Computed values

* HfO₂ + 12.5 at.% Er (cation basis), orthorhombic Pbca, antipolar, with 3.12% of O sites empty to balance the dopant charge, no applied stress, one SQS realization with cell contents Hf₂₈Er₄O₆₂: DFT-PBEsol (remark: not checked against measurements) total energy difference with respect to the polar Pca2_1 polymorph -3.1 meV per formula unit
* aluminum-doped tetragonal Hf₀.₅Zr₀.₅O₂ (space group P42/nmc) with Al on 12.5% of its cation sites and compensating vacancies on 3.12% of its O sites, no applied stress, one SQS realization with cell contents Hf₁₄Zr₁₄Al₄O₆₂: r2SCAN+rVV10 (remark: this method missed its lab check; the polar phase is strongly distorted; a more distorted form of the stress-free polar phase is lower; the tetragonal cell is distorted, and is tetragonal only on average) total energy difference with respect to the polar Pca2_1 polymorph -59.7 meV per formula unit